Simulation summary

| compound | symmetry | theory | computed E_gap [eV] |
|---|---|---|---|
| AlAgSi₂As₄ | #82 | HSE06 hybrid DFT | 1.45 |
| AlC₂P | #26 | DD-r²SCANH | 2.70 |